According to r2SCAN meta-GGA, Ti at the Σ11 (113)[1-10] STGB in fcc Rh (solute in place of Rh, solute density per area 1.19 nm⁻²) has a closest Ti-Rh approach of 2.46 angstrom, a Bader partial charge on the Ti solute of 1.54 e and an extra boundary-normal displacement of the grains compared with the clean boundary (positive = expansion) of 0.00 angstrom.